Calculated properties

According to DFT (PBEsol), neutral Cu in an interstitial position in LaBSiO5 (space group P31, #144) (calculated in a cell of 24 atoms) (remark: doubtful: the result may have an error that comes from the set-up or the analysis) has a highest spin moment of any atom of 0.105 μB. At the r2SCAN meta-GGA level, an Ag atom occupying an Au lattice site in LaAuBi2 (space group P4/nmm, #129) (site fraction 1/8) shows a lattice parameter a of 4.676 Å, a unit-cell edge length c of 10.33 Å, an average of the 12 shortest interatomic distances from the doping site of 3.199 Å and a per-atom volume change ΔV/V0 of 0.179 %. At the r2SCAN+SOC level, the SrMgPt2Zn(100) surface (space group I-4m2, #119) (4.2 Å thick film) shows a N(E) within ~0.2 eV of EF of 0.292 states/eV per atom. According to DFT (PBEsol), a P atom occupying a S lattice site (site 3 of 4) in Zn8S4Se3Te (space group P3m1, #156) (site fraction 1/12) (remark: doubtful) has a net magnetic moment of the simulation cell (spin only) of 0.496 μB and a highest spin moment of any atom of 0.067 μB. According to r2SCAN meta-GGA, CsNiC2N2Br (space group I4/mmm) has a lattice parameter a of 7.125 Å and a unit-cell edge length c of 11.54 Å. At the DFT (PBEsol) level, MgIn2 (space group C2/c, #15) shows a N(E) within ~0.4 eV of EF of 0.403 states/eV per atom. According to vdW-DF2, a Sb atom occupying an As lattice site in InGaPAs (space group P2221, #17) (site fraction 1/8) has a ΔE_sub of 0.5 eV. At the MS-PBEl level, a neutral vacant Se site (site 2 of 4) in a sheet of Hf2TiSe4Te2 (calculated in a cell of 27 atoms) (remark: doubtful) shows a work function of 4.7 eV. At the PBEsol+SOC level, the (10-10) surface of WNi2 (space group P6/mmm) (3.5 Å film) shows an E_surf of 3.1 J m⁻². At the OFR2 level, Ir2PdGa3 (space group P4/mmm, #123) (remark: doubtful: it includes the strain energy of another functional's geometry) shows a formation energy per atom of -0.5 eV atom⁻¹. At the r2SCAN+D3(BJ) level, a Zn atom occupying an In lattice site (next to 1 In and 3 Te) in In2TeSe (space group P-6m2, #187) (site fraction 1/16) (remark: doubtful: the moment doesn't fit the electron count, so bands are partly filled on this k-mesh) shows a calculated energy gap between occupied and unoccupied states of 0.000 eV. According to r2SCAN meta-GGA, a Bi atom occupying a S lattice site (site 4 of 4) in Cd4HgS4Se (space group P1, #1) (site fraction 1/12) has a lattice parameter a of 4.234 Å, a b lattice parameter of 5.989 Å, a unit-cell edge length c of 11.18 Å, an average of the 4 shortest interatomic distances from the doping site of 2.837 Å and a per-atom volume change ΔV/V0 of 2.517 %. At the vdW-DF3-opt2 level, the Y3IrAg2(10-10) surface (space group P-3m1, #164) (12.8 Å thick film) (remark: doubtful: it includes the strain energy of another functional's geometry) shows an E_surf of 1.2 J m⁻². At the DFT (PBEsol) level, a neutral Ba antisite on the Pr site in Ba2PrSbO6 (space group R-3, #148) (calculated in a cell of 40 atoms) shows a net magnetic moment of the simulation cell (spin only) of 5 μB and a highest spin moment of any atom of 1.579 μB. According to SOGGA, a neutral vacant Ga site (next to 10 Ga, 1 Sr and 3 Zn) in SrZn3Ga9 (space group P-1, #2) (26-atom host supercell, chemical potentials taken from the elemental phases) (remark: doubtful: it includes the strain energy of another functional's geometry) has an E_f of 0.7 eV. According to PET-OMAD-S+D3(BJ) (machine-learned potential), a 2D sheet of HfSnS4 (space group Pmc21, #26) (3L) has a cleavage energy of 0.6 J m⁻². At the DFT (PBEsol) level, Fe6Ga2B (space group P-62m, #189) shows a V/N of 11 Å³/atom. At the r2SCAN meta-GGA level, the LiAgSO4(100) surface (space group I-4, #82) (7.6 Å thick film) shows an E_surf of 0.4 J m⁻². At the DFT-LDA level, a W atom occupying a Ta lattice site in Ba2LuTaO6 (space group Fm-3m, #225) (site fraction 1/4) shows a calculated widest band gap in the vicinity of the Fermi level of 2.732 eV and a calculated energy gap between occupied and unoccupied states of 0.000 eV. According to HSE06 hybrid DFT, the Ti5Ru4Al(110) surface (space group P4/mmm, #123) (8.7 Å thick film) has a work function of 4.7 eV. At the DFT-LDA level, a neutral P antisite on the Al site (site 2 of 6) in Al3NP2 (space group P3m1, #156) (calculated in a cell of 36 atoms) shows a calculated widest band gap in the vicinity of the Fermi level of 0.432 eV and a calculated energy gap between occupied and unoccupied states of 0.432 eV. At the HSE06 hybrid DFT level, BiSb3V4O16 (space group P2, #3) shows a theoretical density of 5.289 g/cm^3, a mean NN distance of 1.784 Å, a lattice parameter a of 4.995 Å, a unit-cell edge length c of 5.325 Å, a conventional unit cell angle β of 90.17 degrees and a Bi–neighbour distance averaged over the 8 closest atoms of 2.500 Å. At the PBEsol+D3(BJ) level, a 2D sheet of SbSeCl (space group R-3m, #166) (5L) shows a calculated VBM–CBM gap of 0.8 eV. At the DFT (PBEsol) level, the MgAgBi(001) surface (space group P4/nmm, #129) (20.6 Å thick film) shows an E_surf of 0.3 J m⁻². According to DFT (PBEsol), the BaAgAlH6(110) surface (space group F-43m, #216) (10.8 Å thick film) has an E_surf of 0.3 J m⁻². At the HSE06 hybrid DFT level, monoclinic ZnAs2 shows a formation energy per atom of -0.2 eV atom⁻¹. Experimentally, ZnAs2 (P21/c) has a formation enthalpy of -7.6 kcal/mol, or -0.11 eV/atom (298 K). According to HISS+SOC, the Ga3B2NP4(11-20) surface (space group R3m, #160) (5.2 Å thick film) has a calculated direct band gap of 0.923 eV. At the rVV10 level, a 2D sheet of Mo2SeTe3 (space group P2/m, #10) (4L) shows an EA of 4.3 eV. According to r2SCAN+D3(BJ), Mo3WTe8 (space group Pm, #6) has a Mo–neighbour distance averaged over the 8 closest atoms of 2.784 Å and a W–neighbour distance averaged over the 8 closest atoms of 2.782 Å. According to BEEF-vdW, Fe2Co8Ni5Pd (space group Cm, #8) (remark: doubtful: it includes the strain energy of another functional's geometry) has a formation energy per atom of 0.0 eV atom⁻¹. At the r2SCAN+D3(BJ)-ATM level, a neutral vacant Sr site in SrSnO3 (space group P21/m, #11) (calculated in a cell of 30 atoms) shows a net magnetic moment of the simulation cell (spin only) of 2 μB and a highest spin moment of any atom of 0.572 μB. According to vdW-DF-C09, Sn substituting for Bi in In2PBi (space group I-42d) (1 in 8) (remark: doubtful) has a net magnetic moment of the simulation cell (spin only) of 0.415 μB and a highest spin moment of any atom of 0.084 μB.